{"compound": "2H-WS2", "system": "O on the S site neighboring O on the S site (O_{S}–O_{S})", "method": "HSE06", "remark": "shallow levels aren't counted", "lowest-energy charge state throughout the bandgap [e]": 0}
{"compound": "diamond (C)", "system": "substitutional B atom (B_{C})", "method": "HSE06", "remark": "shallow levels aren't counted", "lowest-energy charge state throughout the bandgap [e]": -1}